Simulation summary

Within r²SCAN+rVV10, a tetragonal P4mm PbZr$_{0.5}$Ti$_{0.5}$O$_3$(001) ferroelectric capacitor with Rh(001) electrodes under short-circuit boundary conditions (17 cation planes thick, ending in PbO, ordered alloy, fcc Rh strained to fit the film, single domain, at the interface that the polarization points away from) (remark: not checked against measurements; the electrode is strained by up to 6.0%; an interface reacted) is found to have a d(outermost film cations–first electrode plane) of 2.65 Å, a first-layer buckling of the electrode of 0.52 Å, a net Bader charge on the half of the electrode adjacent to the interface of 2.02 e/nm², an average Bader charge of the film's outermost O atoms of -1.06 e and a z(outermost O) − z(outermost cations) in the film (z pointing outward) of 1.51 Å.
Ag at the Ir(111)/3C-SiC(111) coincidence interface with Si-terminated SiC (one solute atom per 0.77 nm², matched at 4:3 surface cells, rotated by 30°, SiC strained by 1.9% and 1.9%) was studied in RPBE (remark: the same calculation in r2SCAN missed its lab check; an idealized interface, with no sites tried inside the SiC; the conductor would break within itself first; includes a transfer of charge that parted faces wouldn't have), where its Rice-Wang ΔW$_{sep}$ per solute, solute retained on the cleaved SiC surface (< 0 embrittling) equals -1.02 eV.
CH$_3$OH(a) → CH$_3$O(a) + H(a) on Ru(0001) precovered with 1.3 2,3-dimethylbutadiene/nm² (1.59 nm² cell, dmbd: 2,3-dimethylbutadiene) was studied in rev-vdW-DF2 (remark: this method missed its lab check on clean surfaces' barriers; any barrier to entering the layer is left out), where its energy of the activated complex relative to the reactant in the gas phase equals -0.07 eV.
Within r2SCAN, Au at the Mo(110)/TiN(111) coincidence interface with N-terminated TiN (substituting for Mo 2.9 Å from the interface plane, one solute atom per 0.98 nm², matched at 14:13 surface cells, rotated by 0.8°, TiN strained by 0.2% and -2.7%) (remark: not checked against measurements; an idealized interface, with no sites tried inside the TiN) is found to have an energy of the segregated solute minus that of the solute on a substitutional site in bulk Mo of -0.79 eV.
Within r2SCAN, a Ga atom (bonded to 4 O; 3.41 Å from the defect) at an O vacancy holding two H (charge 0; as two H on metals; the missing O was bonded to 3 In and 1 Ga; nearest metals Ga at 1.9 Å, In at 2.3 Å, In at 2.4 Å, In at 2.8 Å and Zn at 3.3 Å) in low-density amorphous InGaZnO$_4$ (5.53 g/cm³) (remark: such values missed their lab check; a learned potential made the glass; includes a lasting rearrangement of the glass) is found to have a gallium-71 quadrupolar coupling C_Q of -11.9 MHz and a quadrupole asymmetry parameter η of 0.21.
Within HSE06, the arsenic-vacancy–fluorine complex near the interface of Al$_2$O$_3$-capped cation-terminated In$_{0.5}$Ga$_{0.5}$As(001) (4.9 Å into the In0.5Ga0.5As from interface 1, the upper cation-terminated (001) face of In0.5Ga0.5As against Al2O3) (remark: one site in one model; includes a wider rearrangement of the stack; this method missed its lab check) is found to have a +2/0 trap level above the In$_{0.5}$Ga$_{0.5}$As valence band edge of 0.42 eV.
Within r2SCAN, a vacancy–H defect pair (Vac$_\text{In}$–H$_\text{i}$) in CuAu-I ordered In$_{0.5}$Ga$_{0.5}$As (P$\bar{4}$m2) (In and Ga in alternate (001) planes (the real alloy is mostly random), charge -1, Cs symmetry, local vibrational mode: the highest of 3, mainly a stretch of As-H) (remark: a nearby empty level may soften the modes too much) is found to have a H→D isotope shift of the defect's harmonic vibrational frequency of -624.6 1/cm and a H/D wavenumber ratio in the harmonic approximation on deuteration of the defect of 1.405.
N diffusion along the coincidence interface of Cu(111) with N-terminated wurtzite AlN(000-1) (matched at 13:9 surface cells, rotated by 13.9°, AlN strained by -2.2% and -2.2%) was studied in PBEsol (remark: the same calculation in r2SCAN missed its lab check; an idealized interface; the cell's two interfaces act on each other across the thin layer), where its interstitial N migration energy along [$\bar{1}$01] equals 0.60 eV and its interstitial N migration energy along [1$\bar{2}$1] equals 0.60 eV.
Sodium on the cadmium site at the undissociated screw dislocation in cadmium telluride (F$\bar{4}$3m) (Burgers vector 1/2⟨110⟩, line along ⟨110⟩, core structure: shuffle set, in the middle of a six-membered ring, one defect per 18.5 Å of line) was studied in r2SCAN (remark: this method missed its lab check in Si), where its E$_b$ to the dislocation (E$_b$ > 0 attractive), E$_F$ − E$_{VBM}$ = 0.12 eV equals 0.88 eV and its E$_b$ to the dislocation (E$_b$ > 0 attractive), E$_F$ − E$_{VBM}$ = 1.07 eV equals 0.58 eV.
Within harmonic transition-state theory on RPBE//rev-vdW-DF2, the reaction Hf(N(CH3)2)3(Cp)* → Hf(N(CH3)2)3* + (Cp)* on Si-terminated HfSi(210) (axes b < c < a) (remark: DFT didn't follow the whole path) is found to have a log10 of the site-normalized backward rate constant in s⁻¹ at unit coverages, 300 °C of -4.0 and a log10 of the reaction probability per gas-surface collision at 300 °C of -18.6.
the reaction Pt(CH3)2(cod)* → Pt(CH2)(CH3)(cod)* + H* on Pt(111) (cod: 1,5-cyclooctadiene) was studied in harmonic transition-state theory on r²SCAN+rVV10//rev-vdW-DF2 (remark: the same calculation in rev-vdW-DF2 missed its lab check on barriers; an adsorbate's ring lies on the surface, and has nearly left its metal; it probably has a faster way to split), where its log10 of the site-normalized backward rate constant in s⁻¹ at unit coverages, 300 °C equals 4.0.
An In atom (bonded to 5 O; to 6 O without the defect; 2.51 Å from the defect) at an O vacancy (charge +2; the missing O was bonded to 4 In; nearest metals In at 2.5 Å, In at 2.6 Å, In at 2.7 Å, In at 2.8 Å and Ga at 2.9 Å) in amorphous In-Ga oxide (In:Ga = 3:1) was studied in HSE06 on r²SCAN geometries (remark: such values missed their lab check, which had only other elements; a learned potential made the glass), where its nuclear quadrupole interaction constant C_Q(¹¹⁵In) equals -390 MHz.
an adsorbed Mn monomer on Au(111) stretched biaxially by 3% was studied in r²SCAN+rVV10 (remark: this method missed its lab check on metal adatoms), where its adsorption energy referenced to the isolated gas-phase atom (negative if bound) equals -3.013 eV.
The reaction MeOH → OMe* + H* (dissociative adsorption) on clean anatase TiO$_2$ (101) surface (1.16 nm² cell) was studied in rev-vdW-DF2//r²SCAN+rVV10 (remark: r2SCAN+rVV10 missed its lab check on barriers), where its E$_{act}$ (adsorbed reactants → TS) equals 0.57 eV, its transition-state energy relative to the separated reactants equals -0.47 eV and its activation energy of the backward reaction equals 0.33 eV.
Within HSE06 on r²SCAN geometries, the recoil ejection of Zn from the surface of initially bare wurtzite ZnO(10-10), then modified (O replaced by 2 F: 0.7 per nm²) (kick along the outward normal to the Zn atom, which has 2 Zn-O and 2 Zn-F bonds to the surface and lies 1.36 Å below the highest atom, 1.34 nm² cell at 0 K) (remark: not checked against measurements) is found to have an unrelaxed removal energy of neutral Zn (all atoms fixed) of 8.18 eV.
The [1$\bar{1}$2] step on the (110) surface of iridium (Fm$\bar{3}$m) (unreconstructed, one layer high, from the vicinal (11 9 -1) surface with terraces 11.1 Å wide) was studied in PBEsol (remark: rough, as it depends on the slab's thickness; such dipoles came out smaller than the few measured ones), where its step-induced dipole moment μ per edge repeat (μ > 0 lowers the work function) equals -0.018 D.